As substituting for Si at the (211) twin boundary in C11b MoSi2, one solute atom per 0.85 nm² | r²SCAN (remark: not checked against measurements) | minimum segregation energy over all sites, relative to a substitutional site in bulk MoSi2 (negative if bound) -0.49 eV